DFT results

PBEsol predicts that AgV3Hf2 (space group No. 166) has a density of states within about 0.2 eV of the Fermi level of 1.081 states/eV per atom, a shear modulus (Hill average) of 72.89 GPa, a Young's modulus (Hill average) of 190.1 GPa, an elastic constant C11 of 246.8 GPa, an elastic constant C12 of 124.3 GPa and an elastic constant C13 of 105.0 GPa.